Simulation summary

With PBEsol, we obtain for the potassium fluoride KF in Fm3̄m, #225 (pressurized to 5 GPa) (remark: doubtful) a hole conductivity effective mass (directional harmonic mean) of 2.311 m_e.
With r2SCAN, we obtain for the niobium sulfide Nb₂S₅ in Pbam, #55 (remark: doubtful) a hole conductivity effective mass (directional harmonic mean) of 0.626 m_e.
With LDA, we obtain for the nickel tin chloride NiSnCl₆ in R3, #146 (at the lattice parameters of NiSnBr₆) (remark: doubtful) a hole conductivity effective mass (directional harmonic mean) of 5.069 m_e.
With WC, we obtain for CO₆Si₂ in C2, #5 a hole conductivity effective mass (directional harmonic mean) of 2.638 m_e.
With r2SCAN, we obtain for ScAlAs2 in P3m1 (remark: doubtful) a hole conductivity effective mass (directional harmonic mean) of 0.516 m_e.
Calculations on RbNaPb2Cl6 in P4/mmm with BLYP yield a hole conductivity effective mass (directional harmonic mean) of 0.157 m_e.
Calculations on a 2D slab of Ga₂SSe (biaxial in-plane strain ε = -1%) with r2SCAN (remark: doubtful) yield a hole conductivity effective mass (directional harmonic mean) of 0.280 m_e.
With LDA, we obtain for PPbS₃ in P2₁/c, #14 (at the lattice parameters of PbPSe₃) a hole conductivity effective mass (directional harmonic mean) of 2.016 m_e.